[DFT (PBE)] MgZn4O5 (R3m), +3% biaxial strain in the (0001) plane: strain normal to the (0001) plane = -2.180 %
[DFT (PBEsol)] AlGaAs2 (P3m1), ε_biax = -2% in the (0001) plane: strain normal to the (0001) plane = 0.964 %
[DFT (PBE)] CdMgS2 (R-3m), ε_biax = -0.75% in the (0001) plane: strain normal to the (0001) plane = 0.546 %
[DFT-LDA] TiZrN2 (P3m1), ε_biax = -0.5% in the (0001) plane: strain normal to the (0001) plane = 0.426 %
[DFT (PBE)] CoTe (P63/mmc), +0.75% biaxial strain in the (0001) plane: strain normal to the (0001) plane = -0.571 %
[DFT (PBE)] CaSrNCl (R3m), ε_biax = +3.6% in the (0001) plane: strain normal to the (0001) plane = -1.873 %
[DFT (PBEsol)] CdHgZn2S4 (P3m1), +2.4% biaxial strain in the (0001) plane: strain normal to the (0001) plane = -1.746 %
[DFT (PBEsol)] GaScAl2O6 (R3), +1% biaxial strain in the (0001) plane: strain normal to the (0001) plane = -0.694 %
[DFT (PBE)] NbSiC2 (P3m1), ε_biax = -1.6% in the (0001) plane: strain normal to the (0001) plane = 1.045 %
[r2SCAN meta-GGA] WNbTaC3 (P3m1), ε_biax = -1% in the (0001) plane: strain normal to the (0001) plane = 0.857 %
[DFT (PBE)] ZnCdTe2 (R3m), ε_biax = -3.6% in the (0001) plane: strain normal to the (0001) plane = 2.483 %
[DFT (PBEsol)] FeRuBi2O6 (R3), ε_biax = +1% in the (0001) plane: strain normal to the (0001) plane = -1.730 %
[r2SCAN+D3(BJ)] Ga5Al3Se8 (P3m1), +2% biaxial strain in the (0001) plane: strain normal to the (0001) plane = -1.126 %
[PBE+D3(BJ)] Sb2Se2Te (R-3m), ε_biax = +2% in the (0001) plane: strain normal to the (0001) plane = -2.229 %
[rev-vdW-DF2] MoWTe4 (P-3m1), ε_biax = +1.6% in the (0001) plane: strain normal to the (0001) plane = -0.815 %
[PBE+D3(BJ)] Sn2ReMoS8 (P3m1), ε_biax = -1.5% in the (0001) plane: strain normal to the (0001) plane = 0.472 %